Simulation summary

| compound | case | theory | remark | result |
|---|---|---|---|---|
| α-Al$_{2}$O$_{3}$(0001) hydroxylated to 15.3 bridging OH/nm² | reaction O-H* + O-Zr(OH)3* → (O)2Zr(OH)2* + H2O (condensation; following O-H* + ZrCl4 → O-ZrCl3* + HCl and then O-ZrCl3* + H2O → O-ZrCl2(OH)* + HCl and then O-ZrCl2(OH)* + H2O → O-ZrCl(OH)2* + HCl and then O-ZrCl(OH)2* + H2O → O-Zr(OH)3* + HCl; the grafted Zr is bonded to one O and two OH of the surface), 1.37 nm² cell | transition-state theory on rev-vdW-DF2//r²SCAN+rVV10 | not checked against measurements; the products lie above the transition state | log₁₀ k at 100 °C (barrier crossing, k in s⁻¹) 6.0; log₁₀ k at 200 °C (barrier crossing, k in s⁻¹) 7.5; log₁₀ k at 300 °C (barrier crossing, k in s⁻¹) 8.6; log₁₀ k at 400 °C (barrier crossing, k in s⁻¹) 9.3 |
| intermediate of the gas-phase ligand exchange Cu(dmap)2 + SiH2Cl2 → CuH(dmap) + SiHCl2OCH(CH2N(CH3)2)(CH3) | doublet, with both the old and the new bonds; dmap: 1-dimethylamino-2-propoxide | ωB97X-D3(BJ) | - | integrated spin density on the atoms of reactant 1 0.82 |
| AlCpCl2 adsorbed on Al/Ru-terminated RuAl(110) | - | optB88-vdW//rev-vdW-DF2 | the same calculation in rev-vdW-DF2 missed its lab check; an adsorbate's ring lies on the surface, and has nearly left its metal | chemisorption or physisorption energy (negative if bound) -3.32 eV; formation energy referenced to solid Al and gas-phase CH$_{4}$, HCl and H$_{2}$ 0.10 eV |
| clean monoclinic HfO$_{2}$(001) slab | surface Hf atom (bonded to 6 O and H; 1.2 Å below the adsorbate-free surface's top heavy atom) beside intact adsorbed SiH4, coverage 0.95 per nm² | PBEsol ΔSCF on r²SCAN+rVV10 geometries | its lab check passed, but had no case like this; the surface is metastable, as it has a lower form; at best metastable, as a reacted form is lower; a bond of the surface opens; less sure for a transition metal in a compound | E$_{B}$(Hf 4f7/2) − E$_{B}$(substrate Hf 4f7/2) 0.08 eV |